Calculated properties

Task: estimate the PET-OMat-S (machine-learned potential) result for HgAs2O6 (space group P-31m) (+0.75% biaxial strain in the (0001) plane).
Answer: softest optical mode frequency at q = 0 (negative if unstable) 94.29 cm^-1

Q: What does GFN1-xTB (tight binding) give for GeSi5C6 (space group P3m1) (-3% biaxial strain in the (0001) plane)?
A: The softest optical mode frequency at q = 0 (negative if unstable) is 103.2 cm^-1.

Task: estimate the DFT-PBEsol result for In2GaAs3 (space group I-4m2).
Answer: softest optical mode frequency at q = 0 (negative if unstable) 45.39 cm^-1

Q: What does MACE-MPA-0 (machine-learned potential) give for Sr2RuO2S2 (space group I4/mmm)?
A: The softest optical mode frequency at q = 0 (negative if unstable) is 81.44 cm^-1.

Q: What does DFT-PBE give for ordered SrHf0.5Ti0.5O3 (space group Amm2)?
A: The softest optical mode frequency at q = 0 (negative if unstable) is 69.96 cm^-1.

Task: estimate the DFT-PBEsol result for laurite (RuS2) (at 9 GPa).
Answer: softest optical mode frequency at q = 0 (negative if unstable) 187.5 cm^-1

Task: estimate the PET-OMat-S (machine-learned potential) result for Ga2AlAs3 (space group Imm2) (+4.5% biaxial strain in the (001) plane).
Answer: softest optical mode frequency at q = 0 (negative if unstable) 78.92 cm^-1

Q: What does PET-OMAD-S (machine-learned potential) give for NbReSi4 (space group C2/m)?
A: The softest optical mode frequency at q = 0 (negative if unstable) is 144.5 cm^-1.

Q: What does DFT (LDA) give for CoNiAl2 (space group P4/mmm)?
A: The softest optical mode frequency at q = 0 (negative if unstable) is 192.1 cm^-1.

Q: What does MACE-MPA-0 (machine-learned potential) give for CoPt2Cu (space group P2/m)?
A: The softest optical mode frequency at q = 0 (negative if unstable) is 67.88 cm^-1.

Task: estimate the DFT-PBEsol result for GaAlAs2 (space group P3m1).
Answer: softest optical mode frequency at q = 0 (negative if unstable) 59.83 cm^-1

Q: What does DFT-PBEsol give for rutile SnO2 (space group P4_2/mnm) (+1.2% shear strain between [100] and [001])?
A: The softest optical mode frequency at q = 0 (negative if unstable) is 102.7 cm^-1.

Q: What does MACE-MPA-0 (machine-learned potential) give for ordered Ga0.5In0.5As0.5Sb0.5 (space group P3m1)?
A: The softest optical mode frequency at q = 0 (negative if unstable) is 44.32 cm^-1.

Task: estimate the PET-OMat-S (machine-learned potential) result for TiV2WN4 (space group Pmm2).
Answer: softest optical mode frequency at q = 0 (negative if unstable) 217.9 cm^-1

Task: estimate the DFT (LDA) result for Al3P2As (space group P3m1) (+1.5% uniaxial strain along [0001], other dimensions held).
Answer: softest optical mode frequency at q = 0 (negative if unstable) 80.02 cm^-1

Q: What does PET-OMat-S (machine-learned potential) give for H2MnFeO4 (space group Pmc2_1)?
A: The softest optical mode frequency at q = 0 (negative if unstable) is -354.5 cm^-1.

Q: What does rev-vdW-DF2 give for SrCaAsCl (space group Pmmm)?
A: The softest optical mode frequency at q = 0 (negative if unstable) is 50.79 cm^-1.

Task: estimate the DFT-PBE result for B2 ScRu (space group Pm-3m) (-1.2% uniaxial strain along [001]).
Answer: softest optical mode frequency at q = 0 (negative if unstable) 209.9 cm^-1

Task: estimate the DFT-PBEsol result for GaP (space group R-3m).
Answer: softest optical mode frequency at q = 0 (negative if unstable) 75.16 cm^-1

Q: What does DFT-PBE give for YAlSi2O7 (space group C2/m)?
A: The softest optical mode frequency at q = 0 (negative if unstable) is 54.64 cm^-1.

Q: What does DFT-PBEsol give for Cd4HgTe5 (space group R3m)?
A: The softest optical mode frequency at q = 0 (negative if unstable) is 18.56 cm^-1.

Task: estimate the DFT-PBE result for ordered In0.5Al0.5N (space group P3m1) (at 3 GPa).
Answer: softest optical mode frequency at q = 0 (negative if unstable) 142.3 cm^-1

Q: What does DFT-PBEsol give for hexagonal close-packed La (-0.8% biaxial strain in the (0001) plane)?
A: The softest optical mode frequency at q = 0 (negative if unstable) is 30.47 cm^-1.

Q: What does PET-MAD-S 1.6 (machine-learned potential) give for La2Ag4ZnGa (space group R-3m)?
A: The softest optical mode frequency at q = 0 (negative if unstable) is 21.30 cm^-1.